| Formula | Symmetry | Case | Theory | Minimum Ag–Ag distance at maximum stress among atoms that are neighbors in the unstrained crystal [angstrom] | Largest separation of initially neighboring silver atoms at the highest stress reached [angstrom] |
|---|---|---|---|---|---|
| cubic metallic silver | Fm-3m | shear plane (001), shear direction [100], remaining stresses zero | DFT-r2SCAN | 2.83 | 3.14 |